Simulation summary

Compound  Case  Theory  Remark  Result
amorphous InGaZnO4 with 6.9 OH per nm²  reaction O-Ti(NMe2)3* + H2O → O-Ti(NMe2)2(OH)* + HNMe2 (co-reactant's ligand exchange; following O-H* + Ti(NMe2)4 → O-Ti(NMe2)3* + HNMe2; the grafted Ti is bonded to two O of the surface), 1.16 nm² cell  r2SCAN+rVV10  one patch of a glass that a learned potential made  length of the new Ti-O bond in the product 1.95 Å
amorphous SiO2 with 4.1 OH per nm²  reaction O-H* + WF6 → O-WF5* + HF at a full inhibitor layer of bis(dimethylamino)dimethylsilane (bound by SiMe2(NMe2)2 + H* → SiC4H12N* + C2H7N; 2.1 per nm²), less one molecule per cell,, 1.45 nm² cell, gas at 10 Pa  transition-state theory on r2SCAN+rVV10  not checked against measurements; one patch of a glass that a learned potential made; the reference layer relaxed to a lower form; the slab has a lower form; with estimated vibrations  Arrhenius activation energy of the reaction from the adsorbed state (400 °C) 0.78 eV; log10 of the prefactor of the reaction from the adsorbed state in s⁻¹ (400 °C) 11.2; log10 of the rate constant of the reaction from the adsorbed state in s⁻¹ (400 °C) 5.4; log10 of the reverse rate constant in s⁻¹ (400 °C) 11.0; log10 of the reaction probability per collision (400 °C) -7.8